Calculated properties

N replacing O near the amorphous SiO₂/amorphous InGaZnO₄ interface (structural model 2), distance from interface 1 into the amorphous InGaZnO₄: 3.5 Å | TASK (remark: one site in one model; a metastable level in HSE06; the defect moves or rebonds away from this site; an unsure charge correction; the same calculation in HSE06 missed its lab check) | transition level above valence band of amorphous InGaZnO4 (+7/+6): 1.19 eV